DFT results

monoclinic Mg2AgZn6 (C2/m, No. 12)
functional: r²SCAN
absorptive part of the interband relative permittivity at 3 eV: 11
absorptive part of the interband relative permittivity at 5 eV: 1.9

hexagonal CaLaNi8C2 (P6/mmm, No. 191)
functional: r²SCAN
absorptive part of the interband relative permittivity at 0.5 eV: 50
absorptive part of the interband relative permittivity at 0.75 eV: 47
absorptive part of the interband relative permittivity at 1 eV: 37
absorptive part of the interband relative permittivity at 1.25 eV: 29
absorptive part of the interband relative permittivity at 1.5 eV: 28
absorptive part of the interband relative permittivity at 2 eV: 23